* Al5P2AsSb2 (Imm2): HSE06 longest distance from Sb to its first shell of neighbours 2.613 Å
* tetragonal AgInSe2 (silver indium selenide) (P42/m, No. 84), +1% uniaxial strain parallel to [100]: r2SCAN mean electron effective mass 0.41 electron masses